At the transition-state theory on ωB97M-V//r²SCAN+rVV10 level, the etch step *OH + *OH → *O + H2O(g) (H2O forming from OH and a neighbouring OH; once the site has reacted with 2 HF) on (110) face of rutile TiO₂ without adsorbates (1.15 nm² supercell) (remark: not checked against measurements; sensitive to the slab's thickness; the initial surface may have a lower form; the products lie above the transition state) shows a base-10 logarithm of the rate constant over the barrier, in s⁻¹, at 25 °C of -12.0, a base-10 logarithm of the rate constant over the barrier, in s⁻¹, at 250 °C of -1.2 and a base-10 logarithm of the rate constant over the barrier, in s⁻¹, at 600 °C of 4.4. According to HSE06//r²SCAN+rVV10, the reaction O(surface) + 2 HBr(g) → 2 Br(surface) + H2O(g) on initially bare amorphous HfO2, after replacing 2.5 O per nm² by 2 Br each (1.20 nm² cell) (remark: not checked against measurements; a rebuilt layer, which a real surface needn't reach; one patch of a glass that a learned potential made) has an integral reaction energy at this coverage, averaged from zero coverage of -1.64 eV and a mean energy change of the reaction on going from 0.8 nm⁻² to this coverage of -1.18 eV. At the r²SCAN+rVV10 level, the band of the antisymmetric C-H stretch of CH3 bonded to N (the 3rd highest in wavenumber of 3 such; 4 modes per cell) at the reacting site after the step N-H* + HfCp(NMe2)3 → N-Hf(C5H5)(NMe2)2* + HNMe2 on β-Si3N4(0001) with 6.0 NH2 and 6.0 NH per nm² (1.5 nm² cell) (remark: such values missed their lab check in r2SCAN+rVV10; the product may have lower forms) shows a harmonic wavenumber of the lowest mode in the band of 2952 cm⁻¹, a highest harmonic frequency in the band of 2972 cm⁻¹, a harmonic wavenumber for polarization perpendicular to the surface of 2955 cm⁻¹ and a harmonic wavenumber ν̃ probed by an in-plane electric field of 2961 cm⁻¹. According to r2SCAN, an O atom (bonded to 4 In; 3.44 Å from the defect) at an O vacancy holding one H (charge +1; as H on metal; the missing O was bonded to 2 In and 1 Ga; nearest metals In at 2.0 Å, In at 2.1 Å, Ga at 2.8 Å, In at 3.1 Å and Ga at 3.2 Å) in amorphous In-Ga oxide (In:Ga = 2:1) (remark: not checked against measurements; a learned potential made the glass; includes a lasting rearrangement of the glass; without the cell's charged background, about 0.2 eV higher per unit of positive charge; with the core hole its sign may differ) has an O 1s binding energy shift in the initial-state approximation, relative to the O mean in the pristine film of -0.58 eV and an O 1s binding energy shift without final-state effects, relative to the same atom in the absence of the defect of 0.01 eV. At the HSE06-D3(BJ)//r²SCAN+rVV10 level, the reaction N-H* + SiH(NMe2)3 → N-SiH(NMe2)2* + HNMe2 (first ligand exchange) on Si(100)-(2×1) fully terminated by H–Si–Si–NH₂ dimers, all oriented the same way along the row (cell area 1.18 nm²) (remark: r2SCAN+rVV10 missed its lab check on barriers) shows an energy barrier relative to the adsorbed reactants of 1.28 eV, an ETS relative to the separated reactants of 0.60 eV, a reverse barrier from the adsorbed products of 1.46 eV and an overall energy barrier including desorption (largest rise from any state to a subsequent one) of 1.28 eV. At the RPBE//rev-vdW-DF2 level, the elementary step Ir(cyclo[C(CH₂)CHCHCHCH])(COD)* → Ir(COD)* + cyclo[C(CH₂)CHCHCHCH]* over Ir(111) (cod: 1,5-cyclooctadiene) (remark: this method puts whole depositions too far uphill) shows a reaction energy E_rxn, non-interacting separate adsorbates of -0.85 eV. At the ωB97X-D3(BJ) level, the transition state of the gas-phase reaction MoO2Br2 + cyclo[NHSiH2NHSiH2] → MoO(cyclo[NSiH2NHSiH2])(OH)Br2 (singlet path; second reactant: a molecular model of a silazane ring of two Si; surface modeled: silicon nitride) shows an absolute value of the imaginary frequency of 1257 cm⁻¹ and an overall charge on the first reactant's atoms by Hirshfeld (stockholder) partitioning of 0.02 e. At the rev-vdW-DF2 level, Ru(CO)₃ on O/Ru(0001) at an O precoverage of 7.9 atoms/nm² (supercell area of 1.02 nm²) shows a shortest adsorbate-surface Ru-Ru bond length of 2.73 angstrom, a longest Ru-C bond length in the adsorbate of 1.92 angstrom and a C–O bond length in the adsorbate of 1.15 angstrom. According to LDA, rutile TiO2 with 1 Zr for Ti in 8 formula units ((101) film clamped to the lattice of RuO2, space group P1, the ideal rutile cell's axes) (remark: not checked against measurements; functionals disagree on whether it's polar; for one orientation of the dopants; undoped rutile TiO2 comes out much too soft; includes local shifts around the defects) has a polar displacement parallel to a averaged over titanium sites of 0.002 angstrom, an average Ti polar off-centering along b of 0.006 angstrom and a mean polar off-centring of titanium along the c axis of 0.001 angstrom. At the transition-state theory on ωB97M-V//r²SCAN+rVV10 level, the reaction O-[C4H12NSi]* + AlMe2(OiPr) → O-AlMe(OiPr)* + [C4H12NSi]Me (AlMe2(OiPr) = isopropoxodimethylaluminium) at a full inhibitor layer of bis(dimethylamino)dimethylsilane (bound by SiMe2(NMe2)2 + H* → SiC4H12N* + C2H7N; 2.1 per nm²), less one molecule per cell, on amorphous SiO2 with 4.1 OH per nm² (1.45 nm² cell, gas at 10 Pa) (remark: not checked against measurements; one patch of a glass that a learned potential made; the reference layer relaxed to a lower form; the slab has a lower form; with estimated vibrations) shows a decadic logarithm of the rate coefficient in s⁻¹ for reaction out of the adsorbed state at 250 °C of -8.5. According to CCSD(T)//PBE0-D3(BJ), the gas-phase reaction Si(iPr)(OMe)3 → SiH(OMe)3 + propene (remark: not checked against measurements) has a ΔH_298K for the reaction of 118.1 kJ mol⁻¹. At the PBEsol on r²SCAN+rVV10 geometries level, Cr substituting for Al at the 180° domain wall on (213̄0) in wurtzite AlN (array of kinks spaced 2.5 cells apart on an IDB*, wall moves as the kinks move, defect of charge 0, wall area 82 Å²/defect) (remark: not checked against measurements) shows a domain-wall binding energy of the defect (positive = bound) of 0.229 eV and an abs(ΔE) between the two domains of 0.000 eV. At the rev-vdW-DF2//r²SCAN+rVV10 level, the reaction H(g) + SiH3* → SiH2* + H2(g) (abstraction by a radical) at a surface C atom on 4H-SiC(0001̄) slab with the remaining surface sites capped by H atoms (a neighbouring C is H-terminated, 0.98 nm² supercell) (remark: r2SCAN+rVV10 missed its lab check on barriers; the saddle may be that of another motion) shows an energy barrier relative to the adsorbed reactants of 0.01 eV, an ETS relative to the separated reactants of -0.08 eV, a reverse barrier from the adsorbed products of 0.81 eV and an overall energy barrier including desorption (largest rise from any state to a subsequent one) of 0.06 eV. According to PBEsol, substitutional Si at the Ir site of the Σ5 (310)[001] symmetric tilt grain boundary in CsCl-type IrAl (solute coverage of one atom per 0.85 nm²) (remark: not checked against measurements; the solute relaxes over 1 Å off that site) has an energy of the solute at its most stable segregation site minus that on a substitutional site in bulk IrAl of -2.23 eV. At the HISS level, the nitrogen-on-oxygen substitutional defect in amorphous indium-gallium-zinc oxide (In:Ga:Zn molar ratio of 3:1:2) (host O site with Ga/Zn/In/In neighbours originally at 1.88/1.98/2.11/2.27 Å) (remark: a learned potential made the glass; not checked against measurements, and a related check on crystals missed; a single hole may be bound too weakly; one site in one model; may include the glass's own relaxation; a lower form of another sort isn't counted) shows a (+1/0) defect level below the bottom of the conduction band of 0.79 eV, a (0/−1) defect level below the bottom of the conduction band of 1.75 eV, a (+1/0) defect level above the top of the valence band of 2.26 eV and a (0/−1) defect level above the top of the valence band of 1.30 eV. At the r²SCAN-D4//ωB97X-D3(BJ) level, the gas-phase DEA reaction TiCl(NH₂) + e⁻ → Ti(NH₂)⁻ + Cl (remark: not checked against measurements) shows a thermochemical threshold at 0 K of 4.61 eV. According to r2SCAN, missing O atom near the interface of amorphous HfO₂ with amorphous Al₂O₃ (0.1 Å into the amorphous Al2O3 from interface 1, total charge 0, reaction: the O vacancy + H2 → 2 H on its cations) (remark: one path at one site in one model; more than one step, with one saddle converged; a lower spin state wasn't relaxed; not checked against measurements) has a forward reaction barrier of 0.91 eV and a backward barrier of 2.10 eV. According to scalar-relativistic Hartree-Fock, an isolated pair of neutral Li and Fe atoms (lowest electronic state found, relative to the separate atoms) (remark: not checked against measurements) has an energy relative to the separated atoms at R = 0.7 Å of 67.85 eV, an energy relative to the separated atoms at R = 0.8 Å of 42.27 eV, an energy relative to the separated atoms at R = 0.9 Å of 26.88 eV, an energy relative to the separated atoms at R = 1 Å of 17.69 eV, an energy relative to the separated atoms at R = 1.1 Å of 12.25 eV and an energy relative to the separated atoms at R = 1.2 Å of 8.971 eV. At the LAK on r²SCAN geometries level, a Ga atom (bonded to 4 O; 3.60 Å from the defect) at an O vacancy holding one H (charge -1; as H on metal; the missing O was bonded to 2 In and 1 Zn; nearest metals In at 2.1 Å, In at 2.1 Å, Zn at 2.2 Å, Zn at 2.7 Å and Zn at 3.6 Å) in amorphous InGaZnO4 of low density (4.75 g/cm³) (remark: such values missed their lab check; a learned potential made the glass; metals trap two of the electrons, and in HSE06 such forms are almost never as stable as charge +1) shows a ⁷¹Ga quadrupolar coupling constant C_Q of 21.6 MHz. At the PBEsol (partly with r²SCAN force constants) + T-matrix and Boltzmann transport level, the point defect Crᵢ in cubic BAs (F4̄3m) (neutral defects at 1e20 cm⁻³) (remark: the same calculation in r2SCAN missed its lab check; from a small supercell, whose images affect the defect strongly) shows a mean phonon-defect scattering rate at 1.5 THz (force-constant perturbation only) of 0.34 ns⁻¹, a mean phonon-defect scattering rate at 2 THz (force-constant perturbation only) of 1.3 ns⁻¹, a mean phonon-defect scattering rate at 3 THz (force-constant perturbation only) of 21 ns⁻¹, a mean phonon-defect scattering rate at 4 THz (force-constant perturbation only) of 150 ns⁻¹, a mean phonon-defect scattering rate at 6 THz (force-constant perturbation only) of 110 ns⁻¹ and a mean phonon-defect scattering rate at 8 THz (force-constant perturbation only) of 72 ns⁻¹. At the ωB97M-V//ωB97X-D3(BJ) level, gaseous RuOF⁺ (cation of: fluorooxoruthenium) shows a 2S+1 (ground state) of 1. At the r2SCAN level, interstitial H at the Σ7 (321)[-111] symmetric tilt grain boundary in CsCl-type NiAl (preferred interstitial site, areal solute density 1/0.92 nm⁻²) (remark: not checked against measurements) shows an energy change on segregation from an interstitial site in bulk NiAl (negative if energetically favourable) of -0.54 eV. At the ωB97M-V//ωB97X-D3(BJ) level, the gas-phase dissociation Ta(NtBu)F2⁺ → TaF2 + NtBu⁺ (rearranged) (remark: not checked against measurements; a ground state's spin is unsure) shows a dissociation energy at 0 K of 4.05 eV. According to r²SCAN ΔSCF on r²SCAN+rVV10 geometries, an N atom (bonded to 2 C) of gaseous N,N'-diisopropylacetamidine (HiPr-amd) (gas phase, single molecule) has a N 1s CEBE (vs. vacuum, calibrated to one measured line) of 402.73 eV, a shift in N 1s core ionisation energy relative to nitrogen attached to 3 H in NH₃ gas of -2.79 eV, a ΔBE_initial(N 1s) vs. N bonded to 3 H in NH₃(g) of -0.79 eV and a N 1s final-state shift (screening part only) vs. N bonded to 3 H in NH₃(g) of -2.00 eV.